Relaxed structures from a DFT study of interstitial H in LaAlO3 (R-3c)

They can include metastable forms and reference structures, such as a clean host or a free molecule. Learned potentials proposed many of the starting structures, and made any amorphous part.

A periodic cell (Al32HLa32O96, charge -1), relaxed in HSE06:
161
Lattice="0 0 -13.1112 0 -12.3987 4.3704 -10.7376 6.1994 4.3704" pbc="T T T"
O -1.365 -0.625 -11.941
Al -2.675 -1.551 -10.924
O -0.217 -4.657 -9.836
O -1.304 -2.182 -9.759
O -2.898 -0.001 -9.831
La -0.008 0.005 -9.829
Al -2.685 -7.751 -8.739
Al -5.354 -3.098 -8.739
Al -2.684 1.549 -8.74
Al -10.735 6.193 -8.734
O -3.973 -3.999 -7.756
La -2.673 -10.844 -7.652
O -1.358 -8.67 -7.732
La -2.678 -1.56 -7.655
O -5.141 -1.546 -7.651
O -1.359 0.634 -7.73
O -6.7 0.662 -7.736
O -7.831 3.098 -7.651
La -5.362 3.094 -7.652
O -9.417 5.271 -7.709
O -4.035 -8.379 -7.557
La -5.369 -6.166 -7.645
O -2.448 -6.203 -7.645
O -1.324 -3.739 -7.553
La -8.022 -1.512 -7.62
O -9.403 0.909 -7.568
O -4.032 0.918 -7.56
La -10.725 3.091 -7.65
O -6.563 -3.827 -7.437
Al -0.001 -9.298 -6.563
Al -2.674 -4.648 -6.557
Al -5.356 0.002 -6.555
Al -0.012 -0.002 -6.557
Al -8.052 -4.658 -6.544
Al -8.053 4.644 -6.548
O -1.332 -10.215 -5.552
O -4.031 -5.555 -5.56
O -1.336 -0.918 -5.552
O -5.588 -7.757 -5.453
La -8.057 -7.745 -5.459
La -2.697 -7.748 -5.47
O -0.229 -7.746 -5.472
O -8.266 -3.113 -5.45
La -5.372 -3.113 -5.453
O -2.898 -3.102 -5.459
La -0.007 -3.094 -5.46
O -6.68 -0.913 -5.526
La -8.058 1.548 -5.464
O -5.594 1.548 -5.459
O -9.373 3.723 -5.543
O -4.013 -9.935 -5.383
O -1.343 -5.292 -5.368
O -9.383 -0.644 -5.381
O -4.009 -0.635 -5.381
O -6.727 -5.326 -5.329
Al -5.371 -6.206 -4.362
Al -8.05 -1.557 -4.366
Al -2.684 -1.55 -4.371
Al -10.728 3.098 -4.372
Al -5.378 3.101 -4.369
O -4.025 -7.107 -3.373
O -6.725 -2.47 -3.352
O -1.356 -2.465 -3.358
O -9.395 2.189 -3.373
O -4.064 2.181 -3.353
O -2.47 -9.297 -3.283
O -10.517 -4.653 -3.274
La -8.048 -4.656 -3.281
O -5.14 -4.654 -3.269
La -2.672 -4.652 -3.271
La -10.724 -0.003 -3.286
O -7.829 0.001 -3.284
La -5.36 -0.005 -3.282
O -2.471 0 -3.28
O -10.512 4.651 -3.282
O -6.711 -6.85 -3.168
O -1.338 -6.845 -3.181
O -9.409 -2.183 -3.197
O -4.036 -2.184 -3.189
O -6.732 2.476 -3.198
Al -2.694 -7.751 -2.184
Al -5.368 -3.101 -2.178
Al 0 -3.107 -2.182
Al -8.053 1.555 -2.193
Al -2.693 1.55 -2.187
O -4.044 -8.66 -1.188
O -6.697 -4.017 -1.173
O -1.334 -4.021 -1.184
O -4.003 0.625 -1.17
O -9.395 0.65 -1.203
O -0.227 -10.853 -1.09
La -2.69 -10.839 -1.086
O -8.276 -6.201 -1.087
La -5.382 -6.197 -1.085
O -2.92 -6.196 -1.096
La 0.001 -6.233 -1.096
La -2.695 -1.556 -1.09
O -0.228 -1.561 -1.081
La -8.058 -1.544 -1.09
O -5.589 -1.547 -1.097
O -8.275 3.1 -1.091
La -5.381 3.108 -1.091
O -6.711 -8.389 -0.998
O -1.395 -8.4 -0.986
O -9.381 -3.73 -1.019
O -4.01 -3.73 -1.009
O -6.689 0.927 -1.032
Al -0.014 -9.301 -0.002
Al -8.056 -4.643 -0.005
Al -2.684 -4.649 -0.003
Al -10.734 0.006 -0.009
Al -5.371 0.005 -0.008
Al -8.057 4.647 0.008
O -6.723 -5.556 1.01
O -1.353 -5.565 1.004
O -9.379 -0.874 0.958
O -4.051 -0.918 1.022
O -6.72 3.742 1.007
La -8.048 -7.748 1.093
O -5.151 -7.743 1.094
La -2.677 -7.749 1.093
La -10.734 -3.087 1.082
O -7.84 -3.087 1.079
La -5.368 -3.087 1.119
O -2.449 -3.095 1.083
O -6.744 -0.603 1.131
La -8.049 1.545 1.088
O -10.517 1.557 1.082
O -5.141 1.56 1.081
La -10.734 6.194 1.106
O -1.411 -9.919 1.16
O -9.426 -5.288 1.155
O -4.037 -5.279 1.178
O -9.404 4.008 1.188
Al -5.366 -6.192 2.19
Al -0.002 -6.207 2.18
Al -8.054 -1.542 2.173
O -9.543 -2.374 3.067
O -6.703 -7.109 3.197
O -1.331 -7.12 3.192
La -8.084 -4.688 3.249
O -3.958 -2.48 3.209
O -6.556 -2.11 3.243
O -6.702 2.191 3.183
O -1.318 -11.481 3.348
O -2.919 -9.304 3.286
La 0 -9.313 3.251
La -2.691 -4.65 3.278
O -5.571 -4.645 3.284
O -8.265 0.004 3.265
La -5.372 0.004 3.265
O -9.406 -6.862 3.365
O -4.015 -6.835 3.366
O -9.386 2.457 3.363
H -8.053 -3.101 4.371
Al -8.049 1.552 4.362
O -7.841 -6.204 5.475
O -9.551 -4.091 5.499
O -10.535 -1.555 5.456
Al -5.368 -9.293 6.552
O -9.362 -5.597 7.61

A periodic cell (Al32HLa32O96, net moment 1 μB), relaxed in HSE06:
161
Lattice="0 0 -13.1112 0 -12.3987 4.3704 -10.7376 6.1994 4.3704" pbc="T T T"
O -1.39 -0.61 -11.961
O -0.209 -4.658 -9.825
O -1.288 -2.18 -9.79
O -2.896 -0.007 -9.824
La -0.009 0.001 -9.835
La -8.053 4.644 -9.828
Al -5.316 -3.085 -8.76
Al -2.686 -7.749 -8.738
Al -2.685 1.55 -8.741
O -1.387 -8.676 -7.7
La -5.368 -6.184 -7.652
O -4.018 -4.014 -7.732
O -5.132 -1.543 -7.662
O -6.743 0.641 -7.707
O -1.393 0.628 -7.695
O -7.837 3.104 -7.655
O -9.444 5.268 -7.691
La -2.679 -10.844 -7.649
O -4.068 -8.365 -7.587
O -2.459 -6.2 -7.65
O -1.363 -3.722 -7.581
La -2.672 -1.556 -7.65
La -8.088 -1.463 -7.644
O -9.429 0.919 -7.589
O -4.067 0.939 -7.584
La -10.73 3.099 -7.649
O -6.608 -3.78 -7.46
Al -0.001 -9.299 -6.558
Al -2.679 -4.649 -6.559
Al -5.363 -0.002 -6.557
Al -0.02 -0.011 -6.564
Al -8.053 4.646 -6.553
Al -8.078 -4.68 -6.513
O -1.298 -10.233 -5.521
O -0.222 -7.754 -5.455
La -2.697 -7.746 -5.468
O -4.001 -5.571 -5.535
O -2.897 -3.106 -5.453
La -0.005 -3.1 -5.461
O -6.674 -0.929 -5.529
O -1.308 -0.934 -5.526
O -5.586 1.543 -5.453
La -8.054 1.551 -5.455
La -2.689 1.551 -5.461
O -9.345 3.711 -5.517
O -3.984 -9.928 -5.414
O -5.581 -7.759 -5.449
O -6.698 -5.306 -5.372
O -1.306 -5.279 -5.404
O -8.271 -3.119 -5.445
La -5.362 -3.091 -5.428
O -9.357 -0.636 -5.417
O -3.989 -0.63 -5.406
Al -5.373 -6.202 -4.366
Al 0 -6.198 -4.371
Al -8.054 -1.555 -4.371
Al -2.683 -1.549 -4.369
Al -10.733 3.098 -4.371
Al -5.368 3.099 -4.369
La -5.36 -9.298 -3.277
O -2.471 -9.289 -3.29
La -0.003 -9.285 -3.283
O -4.062 -7.114 -3.333
La -8.047 -4.654 -3.274
O -10.521 -4.646 -3.284
O -5.15 -4.643 -3.283
La -2.677 -4.649 -3.276
O -6.75 -2.47 -3.328
O -1.382 -2.472 -3.331
La -10.729 0 -3.276
O -7.837 0.006 -3.291
La -5.363 0.003 -3.276
O -2.47 0.006 -3.287
O -9.428 2.181 -3.33
O -4.077 2.176 -3.327
La -8.05 4.632 -3.287
O -10.527 4.654 -3.292
O -6.744 -6.828 -3.2
O -1.38 -6.815 -3.212
O -9.44 -2.163 -3.219
O -4.066 -2.168 -3.214
O -6.754 2.485 -3.217
Al -2.686 -7.75 -2.185
Al -5.368 -3.1 -2.178
Al -0.001 -3.1 -2.184
Al -8.052 1.548 -2.185
Al -2.687 1.551 -2.187
O -3.988 -8.683 -1.155
O -6.668 -4.034 -1.154
O -1.302 -4.042 -1.161
O -9.355 0.616 -1.158
O -3.982 0.616 -1.151
O -0.203 -10.862 -1.087
O -8.271 -6.205 -1.089
La -5.375 -6.202 -1.09
O -2.903 -6.209 -1.078
La -0.012 -6.204 -1.102
O -5.585 -1.556 -1.084
La -2.694 -1.551 -1.091
O -0.227 -1.563 -1.078
La -8.059 -1.547 -1.09
O -8.268 3.089 -1.078
La -5.376 3.104 -1.091
O -6.671 -8.381 -1.033
O -1.305 -8.385 -1.045
O -9.35 -3.721 -1.047
O -3.984 -3.729 -1.04
O -6.665 0.923 -1.049
Al -8.056 -4.649 -0.02
Al -2.686 -4.647 0
Al -5.37 0.002 -0.002
Al -0.004 -0.005 0.005
Al -8.055 4.649 0.004
O -6.763 -5.572 1.038
O -1.385 -5.564 1.042
O -9.437 -0.92 1.037
O -4.074 -0.92 1.044
O -6.75 3.737 1.04
O -1.404 -9.912 1.139
La -2.676 -7.75 1.09
O -5.151 -7.739 1.086
O -9.459 -5.273 1.124
O -7.843 -3.098 1.082
La -5.366 -3.093 1.1
O -2.46 -3.087 1.072
O -6.766 -0.61 1.137
O -10.516 1.558 1.081
La -8.045 1.55 1.09
O -5.156 1.56 1.081
La -10.734 6.198 1.097
O -4.073 -5.257 1.159
O -9.434 4.035 1.161
Al -5.371 -6.193 2.189
Al -0.011 -6.197 2.188
Al -8.049 -1.552 2.19
Al -2.678 -1.548 2.181
O -6.681 -7.128 3.212
O -1.306 -7.128 3.219
La -8.116 -4.711 3.173
O -9.369 -2.473 3.207
O -3.955 -2.489 3.207
O -6.674 2.175 3.211
O -1.297 -11.473 3.325
O -2.905 -9.302 3.284
La -0.007 -9.302 3.273
O -9.371 -6.853 3.32
O -3.991 -6.822 3.337
La -2.681 -4.656 3.276
O -5.599 -4.645 3.295
O -6.606 -2.137 3.302
O -8.27 0 3.284
La -5.37 0.008 3.273
O -9.358 2.472 3.335
Al -10.733 -3.105 4.372
Al -8.051 1.561 4.364
H -7.544 -3.41 4.758
O -7.843 -6.183 5.456
O -9.487 -4.045 5.472
O -10.542 -1.539 5.452
Al -5.368 -9.294 6.554
O -9.357 -5.608 7.609

A periodic cell (Al32HLa32O96, charge +1), relaxed in HSE06:
161
Lattice="0 0 -13.1112 0 -12.3987 4.3704 -10.7376 6.1994 4.3704" pbc="T T T"
O -1.412 -0.599 -11.975
Al -5.377 3.1 -10.915
La -2.686 -4.657 -9.822
O -0.206 -4.678 -9.79
O -1.272 -2.192 -9.827
O -2.862 -0.02 -9.804
La -0.079 0.003 -9.848
Al -2.689 -7.745 -8.732
Al -5.366 -3.099 -8.739
O -1.409 -8.656 -7.664
O -2.475 -6.171 -7.682
O -4.09 -4.01 -7.659
O -5.163 -1.534 -7.671
O -6.769 0.633 -7.671
O -1.4 0.645 -7.67
O -7.814 3.107 -7.722
O -4.096 -8.329 -7.573
La -5.365 -6.191 -7.64
O -6.774 -3.704 -7.605
O -1.405 -3.689 -7.598
La -2.681 -1.548 -7.643
O -4.082 0.942 -7.602
O -9.451 0.96 -7.595
O -9.469 5.261 -7.645
Al -0.004 -9.293 -6.551
Al -2.684 -4.65 -6.554
Al -10.735 0.005 -6.555
Al -5.366 -0.002 -6.557
Al -8.078 4.507 -6.609
O -1.283 -10.242 -5.506
La -2.687 -7.745 -5.462
O -3.969 -5.617 -5.514
La -5.358 -3.092 -5.47
La -0.002 -3.103 -5.464
O -1.276 -0.956 -5.52
O -6.652 -0.938 -5.511
La -8.049 1.517 -5.452
La -2.683 1.544 -5.455
O -9.322 3.668 -5.524
O -3.968 -9.94 -5.442
O -5.612 -7.776 -5.366
O -0.2 -7.763 -5.442
O -6.659 -5.288 -5.435
O -1.278 -5.287 -5.447
O -8.253 -3.11 -5.444
O -2.89 -3.126 -5.425
O -9.335 -0.64 -5.448
O -3.963 -0.645 -5.444
O -5.563 1.532 -5.437
Al -2.687 -10.846 -4.369
Al 0 -6.198 -4.371
Al -8.053 -1.525 -4.38
Al -2.682 -1.549 -4.369
Al -10.732 3.098 -4.372
Al -5.37 3.098 -4.369
Al -5.381 -6.18 -4.342
La -8.093 -4.524 -3.397
La -5.332 -9.314 -3.275
O -2.498 -9.276 -3.308
La -0.005 -9.292 -3.276
O -4.108 -7.095 -3.262
O -10.547 -4.632 -3.301
O -5.145 -4.602 -3.335
La -2.671 -4.638 -3.29
O -1.404 -2.456 -3.295
O -6.772 -2.44 -3.301
La -10.736 0.005 -3.276
O -7.861 0.027 -3.312
La -5.36 -0.001 -3.275
O -2.476 0.027 -3.317
O -9.457 2.197 -3.286
O -4.09 2.19 -3.291
O -10.52 4.681 -3.33
O -1.411 -6.806 -3.242
O -9.452 -2.164 -3.243
O -4.084 -2.138 -3.214
O -6.77 2.496 -3.227
La -8.033 4.625 -3.237
O -6.831 -6.699 -3.104
Al -2.67 -7.756 -2.186
Al -5.374 -3.116 -2.185
Al 0.001 -3.099 -2.187
Al -8.052 1.547 -2.182
Al -2.688 1.544 -2.185
H -7.565 -6.069 -1.687
O -6.665 -4.11 -1.169
O -0.198 -10.878 -1.062
O -3.96 -8.686 -1.128
O -6.663 -8.386 -1.077
O -1.269 -8.401 -1.087
La -5.243 -6.211 -1.05
O -2.839 -6.226 -1.051
La -0.006 -6.203 -1.096
O -1.276 -4.038 -1.132
O -3.967 -3.769 -1.075
O -9.327 -3.729 -1.07
La -2.689 -1.556 -1.1
O -0.196 -1.566 -1.066
La -8.059 -1.534 -1.091
O -9.332 0.604 -1.136
O -3.965 0.583 -1.146
O -6.646 0.896 -1.083
O -8.241 3.081 -1.063
La -5.371 3.091 -1.084
O -8.269 -6.214 -1.028
O -5.581 -1.6 -1.042
Al -8.047 -4.578 0.048
Al -2.668 -4.644 0.008
Al -5.371 -0.003 0.002
Al -0.004 -0.006 0.002
O -5.159 1.586 1.044
La -0.001 -12.396 1.087
O -1.406 -9.894 1.141
La -2.669 -7.753 1.109
O -5.169 -7.727 1.064
O -6.779 -5.555 1.08
O -1.397 -5.544 1.085
O -4.08 -5.263 1.136
O -9.448 -5.24 1.127
O -7.828 -3.052 1.062
La -5.345 -3.094 1.102
O -2.497 -3.075 1.059
La -0.023 -3.115 1.082
O -9.463 -0.912 1.076
O -4.096 -0.905 1.085
O -6.775 -0.581 1.149
O -10.542 1.57 1.064
La -8.05 1.553 1.096
O -6.777 3.753 1.093
O -9.457 4.051 1.136
Al -10.729 -6.199 2.176
Al -5.369 -6.199 2.194
Al -2.69 -1.552 2.183
Al -8.05 -1.542 2.189
O -6.646 -7.152 3.236
O -1.284 -7.155 3.225
O -9.324 -2.51 3.227
O -3.958 -2.499 3.236
O -6.646 2.122 3.211
O -1.28 -11.488 3.292
O -2.892 -9.325 3.319
La -0.028 -9.294 3.262
O -9.324 -6.843 3.285
O -3.964 -6.843 3.301
La -8.052 -4.654 3.285
O -5.563 -4.671 3.309
O -6.64 -2.185 3.297
O -8.266 -0.029 3.313
La -5.368 -0.005 3.276
O -9.329 2.459 3.289
La -8.076 4.65 3.255
Al -8.051 -7.748 4.375
Al -10.733 -3.101 4.364
Al -8.048 1.538 4.359
O -7.858 -6.176 5.434
O -9.463 -4.009 5.448
O -10.538 -1.525 5.427
La -2.688 -10.841 5.455
La -8.048 -1.546 5.453
Al -8.055 -4.648 6.538
O -9.331 -5.587 7.614

A periodic cell (Al32HLa32O96, net moment 1 μB), relaxed in HSE06:
161
Lattice="0 0 -13.1112 0 -12.3987 4.3704 -10.7376 6.1994 4.3704" pbc="T T T"
O -1.344 -0.64 -11.936
O -0.221 -4.65 -9.843
O -2.902 0.004 -9.841
La -0.008 0.001 -9.837
O -1.338 -2.189 -9.743
Al -5.369 -3.099 -8.738
O -3.995 -3.993 -7.759
O -6.68 0.68 -7.75
La -2.668 -10.845 -7.657
O -1.342 -8.657 -7.744
La -5.357 -6.187 -7.652
O -2.453 -6.197 -7.655
La -2.675 -1.551 -7.652
O -5.154 -1.541 -7.651
O -1.34 0.638 -7.749
La -10.726 3.098 -7.65
O -7.827 3.106 -7.654
O -9.401 5.282 -7.73
O -4.022 -8.386 -7.555
O -1.327 -3.742 -7.554
La -7.988 -1.437 -7.626
O -9.378 0.906 -7.558
O -4.013 0.908 -7.555
O -6.642 -3.793 -7.501
Al -2.677 -4.647 -6.561
Al -5.346 0.013 -6.553
Al -8.051 4.65 -6.556
Al -8.023 -4.678 -6.516
O -1.339 -10.205 -5.561
O -4.028 -5.552 -5.569
O -1.335 -0.912 -5.557
O -9.391 3.738 -5.556
O -5.589 -7.75 -5.463
La -2.689 -7.748 -5.472
O -0.218 -7.746 -5.471
O -8.268 -3.104 -5.474
La -5.37 -3.103 -5.462
O -2.902 -3.098 -5.466
La -0.003 -3.102 -5.469
O -6.694 -0.891 -5.546
La -8.055 1.565 -5.454
O -5.583 1.555 -5.465
La -2.695 1.556 -5.462
O -4.025 -9.942 -5.373
O -1.342 -5.292 -5.37
O -9.383 -0.636 -5.376
O -4.016 -0.639 -5.376
O -6.708 -5.306 -5.338
Al -2.68 -10.847 -4.374
Al -10.73 -6.201 -4.371
Al -5.362 -6.202 -4.368
Al -8.049 -1.553 -4.372
Al -2.683 -1.551 -4.375
Al -10.734 3.1 -4.374
O -4.016 -7.105 -3.384
O -6.71 -2.465 -3.376
O -1.34 -2.457 -3.372
O -9.389 2.193 -3.38
O -4.041 2.19 -3.367
La -5.356 -9.299 -3.284
O -2.461 -9.297 -3.281
O -10.515 -4.651 -3.278
La -8.047 -4.653 -3.276
O -5.13 -4.652 -3.273
La -2.669 -4.65 -3.28
La -10.725 0 -3.286
O -7.826 -0.003 -3.276
La -5.357 0 -3.28
O -2.463 0 -3.282
La -0.004 -0.038 -3.281
La -8.046 4.644 -3.281
O -10.509 4.651 -3.282
O -6.701 -6.846 -3.173
O -1.33 -6.844 -3.186
O -9.395 -2.191 -3.196
O -4.025 -2.188 -3.188
O -6.715 2.458 -3.189
Al -0.002 -12.395 -2.188
Al -2.688 -7.744 -2.192
Al -10.735 -3.098 -2.194
Al -5.364 -3.099 -2.189
Al -8.05 1.551 -2.188
O -4.038 -8.648 -1.193
O -6.703 -4.011 -1.19
O -1.338 -4.007 -1.19
O -4.018 0.638 -1.187
O -9.397 0.652 -1.198
O -0.239 -10.845 -1.095
O -8.274 -6.198 -1.094
La -5.375 -6.199 -1.096
O -2.914 -6.188 -1.107
La 0 -6.209 -1.099
O -0.221 -1.552 -1.096
La -8.059 -1.544 -1.098
O -5.594 -1.546 -1.099
La -2.689 -1.55 -1.096
O -8.271 3.105 -1.099
La -5.375 3.101 -1.094
O -6.717 -8.395 -0.995
O -1.375 -8.379 -0.996
O -9.387 -3.736 -1.012
O -4.021 -3.728 -0.997
O -6.707 0.912 -1.001
Al -5.369 -9.297 -0.002
Al -0.05 -9.283 -0.026
Al -8.051 -4.646 -0.017
Al -2.679 -4.649 -0.007
Al -10.732 0.003 -0.007
Al -5.364 0.002 -0.005
O -6.713 -5.551 1.003
O -1.333 -5.565 0.987
O -9.373 -0.889 0.976
O -4.024 -0.911 0.993
O -6.706 3.744 0.991
O -5.15 -7.747 1.091
La -2.683 -7.743 1.093
La -10.731 -3.094 1.078
O -7.824 -3.099 1.082
La -5.351 -3.09 1.087
O -2.455 -3.104 1.095
La -8.042 1.548 1.087
O -10.511 1.552 1.088
O -5.137 1.552 1.087
O -1.383 -9.916 1.166
O -9.399 -5.287 1.171
O -4.021 -5.294 1.177
O -6.702 -0.642 1.186
O -9.393 4.005 1.181
Al -2.685 -10.844 2.179
Al -5.355 -6.201 2.18
Al -8.056 -1.552 2.184
Al -2.68 -1.548 2.181
Al -10.735 3.094 2.184
O -9.47 -2.439 3.116
O -6.706 -7.095 3.185
O -1.333 -7.113 3.178
La -8.02 -4.676 3.194
O -4.026 -2.447 3.181
O -6.711 2.197 3.171
O -2.911 -9.301 3.281
La -0.002 -9.298 3.265
O -5.569 -4.647 3.268
La -2.691 -4.644 3.274
O -8.265 0.004 3.277
La -5.365 0.002 3.262
La -8.056 4.648 3.279
O -1.325 -11.484 3.354
O -9.389 -6.839 3.362
O -4.018 -6.841 3.365
O -6.71 -2.196 3.367
O -9.393 2.458 3.369
Al -8.049 -7.744 4.37
Al -2.68 -7.749 4.367
Al -8.046 1.568 4.359
H -8.579 -3.371 4.806
O -7.827 -6.2 5.474
O -9.522 -4.091 5.462
O -10.497 -1.561 5.453
Al -10.732 -0.005 6.548
Al -5.365 -9.294 6.55
O -9.366 -5.58 7.586
